{"formula": "gallium arsenide", "case": "As-Te pair (As_{Ga}–Te_{As}), charge state +1", "xc": "DFT (r2SCAN)", "remark": "such values missed their lab check; one k-point can split like atoms by about 0.3 eV", "initial-state chemical shift of the arsenic 3d binding energy for one atom 1.7 Å from the centre of the defect, referenced to the perfect lattice [eV]": 1.26, "initial-state As 3d core-level binding-energy shift relative to the perfect crystal, averaged over 3 atoms 2.7 Å from the defect center [eV]": 0.59, "initial-state As 3d core-level binding-energy shift relative to the perfect crystal, averaged over 2 atoms 4.6 Å from the defect center [eV]": 0.23, "initial-state As 3d core-level binding-energy shift relative to the perfect crystal, averaged over 3 atoms 5.0 Å from the defect center [eV]": 0.19}
{"formula": "CuAu-type In0.5Ga0.5As", "case": "In-on-As antisite, alternating In and Ga (001) planes (real alloy largely random), charge state +2", "xc": "DFT (r2SCAN)", "remark": "such values missed their lab check; the ground state's spin is unsure; one k-point can split like atoms by about 0.3 eV", "initial-state As 3d core-level binding-energy shift relative to the perfect crystal, averaged over 2 atoms 3.8 Å from the defect center [eV]": 0.53, "initial-state As 3d core-level binding-energy shift relative to the perfect crystal, averaged over 2 atoms 3.9 Å from the defect center [eV]": 0.31, "initial-state As 3d core-level binding-energy shift relative to the perfect crystal, averaged over 2 atoms 4.1 Å from the defect center [eV]": 0.66, "initial-state chemical shift of the arsenic 3d binding energy for one atom 4.3 Å from the centre of the defect, referenced to the perfect lattice [eV]": 0.27, "initial-state chemical shift of the arsenic 3d binding energy for one atom 4.4 Å from the centre of the defect, referenced to the perfect lattice [eV]": 0.35, "initial-state As 3d core-level binding-energy shift relative to the perfect crystal, averaged over 2 atoms 4.5 Å from the defect center [eV]": 0.54}